Calculated properties

* substitutional tungsten on an ruthenium site in a-Ru₇₀Ta₃₀, mean over sites: RPBE on r2SCAN geometries (remark: the same calculation in r2SCAN missed its lab check; a learned potential made the glass; some hops don't start from their lowest state; sites were chosen for an easy hop of the host's atom) Q − Q_self for the vacancy hop, with Ru as the self-diffusing atom (barrier difference less binding) -0.23 eV
* Al on Ru's site in amorphous Ru72B28, mean over sites: RPBE on r2SCAN geometries (remark: the same calculation in r2SCAN missed its lab check; a learned potential made the glass; some hops differ from the host atom's; sites were chosen for an easy hop of the host's atom) Q − Q_self for the vacancy hop, with Ru as the self-diffusing atom (barrier difference less binding) -0.48 eV
* substitutional tin on an ruthenium site in a-Ru₅₀Ta₅₀, mean over sites: r2SCAN (remark: this method missed its lab check; a learned potential made the glass; only 1 site gave a value; sites were chosen for an easy hop of the host's atom) Q − Q_self for the vacancy hop, with Ru as the self-diffusing atom (barrier difference less binding) -0.76 eV
* Mo on Ru's site in amorphous Ru70Ta30, mean over sites: r2SCAN (remark: this method missed its lab check; a learned potential made the glass; some hops differ from the host atom's; sites were chosen for an easy hop of the host's atom) Q − Q_self for the vacancy hop, with Ru as the self-diffusing atom (barrier difference less binding) -0.35 eV
* substitutional rhodium on an ruthenium site in a-Ru₅₀Zr₅₀, mean over sites: RPBE on r2SCAN geometries (remark: the same calculation in r2SCAN missed its lab check; a learned potential made the glass; sites were chosen for an easy hop of the host's atom) Q − Q_self for the vacancy hop, with Ru as the self-diffusing atom (barrier difference less binding) -0.08 eV